Computed values

Formula & Space group & System & experimental value & Theory & Remark & Result \\
\hline
tetragonal LaOBiS2 & - & -0.75% [110] uniaxial strain & - & r2SCAN+rVV10 & doubtful & hole effective mass mh* harmonically averaged over directions 0.228 m_0 \\
SrCr2Sn3 & P2_12_12 & - & - & DFT-PBE & - & largest local magnetic moment (spin contribution) 2.880 Bohr magnetons \\
GaAlNP & Pmm2 & +2% (001) biaxial strain & - & DFT-PBEsol & - & maximum first-shell Ga–neighbour separation r_max 2.281 Å; out-of-plane strain normal to (001) -2.325 % \\
CdSnS2 & P4mm & - & - & rev-vdW-DF2 & - & density 5.014 g cm⁻³; mean NN distance 2.645 Å; a 5.033 Å; lattice parameter c 3.860 Å; average S-site bond length (4 nearest neighbors) 2.704 Å \\
CaGa2 & Fd-3m & - & - & DFT-PBEsol & - & density of states N(E) averaged over approximately EF ± 0.2 eV 0.464 states/eV per atom \\
GaN & - & - & static permittivity 9 (wurtzite) & DFT (LDA) & - & static εr 10.0 \\
GaP & - & strained +3% in shear between [110] and [001] & - & DFT-PBEsol & - & mean NN distance 2.339 Å; minimum distance from Ga to its nearest neighbors 2.339 Å; maximum first-shell Ga–neighbour separation r_max 2.369 Å \\
Ag5Ge2 & R-3m & - & - & SCAN & - & V/N 18.0 Å3/atom \\
rock-salt TbAs & - & +1% [110] uniaxial strain & - & MACE-MPA-0 (machine-learned potential) & - & strain energy per atom 0.851 meV/atom; tension-positive uniaxial stress 1.087 GPa \\
HfTi2RuO8 & Pm & - & - & DFT (r2SCAN) & - & largest local magnetic moment (spin contribution) 1.105 Bohr magnetons \\
SnPb2O6 & C2/m & - & - & DFT-PBEsol & - & lowest ω_opt(Γ) (< 0 if imaginary) 79.49 1/cm \\
MgSc2Si2O8 & P-3c1 & - & - & PW91 & - & theoretical band gap 4.85 eV \\
Zn2HfSnO6 & P2_1/c & - & - & MACE-MPA-0 (machine-learned potential) & without LO-TO splitting & maximum zone-center phonon frequency (no LO-TO splitting) 704 1/cm \\
GaScO3 & R3 & in the unit cell of GaAlO3 & - & DFT-PBEsol & - & mean NN distance 1.890 Å; average Sc-site bond length (6 nearest neighbors) 2.042 Å \\
Hg2STe & P3m1 & -2% (0001) biaxial strain & - & DFT (r2SCAN) & - & out-of-plane strain normal to (0001) 1.735 % \\
α-NaOH & Cmcm & -0.5% uniaxial strain along [100] & - & revPBE+D3(BJ) & - & theoretical band gap 3.04 eV \\
ZrCl4 & P2/c & at 8 GPa & - & DFT (LDA) & doubtful & hole effective mass mh* harmonically averaged over directions 1.304 m_0 \\
TiMoS3 & P2_1/m & - & - & DFT (r2SCAN) & - & a 6.137 Å; length of lattice vector b 3.286 Å; lattice parameter c 8.738 Å; density 4.696 g cm⁻³; mean NN distance 2.393 Å; conventional unit cell angle β 105.6 ° \\
InGa2AlSb4 & R3m & -3% [11-20] uniaxial strain & - & MACE-MPA-0 (machine-learned potential) & - & V/N 30.9 Å3/atom \\
rutile-type SiO2 & - & - & - & BKS (force field) & - & energy per atom referenced to the P6322 structure -133.9 meV/atom \\
hexagonal Pd2Si & - & +1.2% [1-100] uniaxial strain & unstrained Pd2Si (Fe2P type (C22), P-62m): a = 6.496 Å (Pd-rich limit); unstrained Pd2Si (hexagonal, large cell, P-62m): density 9.46 g/cm³ & DFT (r2SCAN) & - & a 6.528 Å; lattice parameter c 3.483 Å; density 9.408 g cm⁻³; mean NN distance 2.465 Å; minimum distance from Pd to its nearest neighbors 2.411 Å; maximum first-shell Pd–neighbour separation r_max 2.854 Å \\
TlCdVO4 & Cmcm & - & - & PBE+U & - & largest local magnetic moment (spin contribution) 0.000 Bohr magnetons \\
Al3PAs2 & I-4m2 & - & - & GFN1-xTB (tight binding) & - & arithmetic mean of the Voigt and Reuss shear moduli 31.34 GPa; aggregate Young's modulus Y (VRH) 81.52 GPa; c11 118.0 GPa; c12 31.70 GPa; c13 54.47 GPa; c33 95.39 GPa \\
zinc-blende BN & - & - & formation enthalpy -266.8 kJ/mol (cubic (c-BN), 298 K, fluorine combustion calorimetry) & vdW-DF-cx & doubtful: it includes the strain energy of another functional's geometry & E_f -1.38 eV atom⁻¹ \\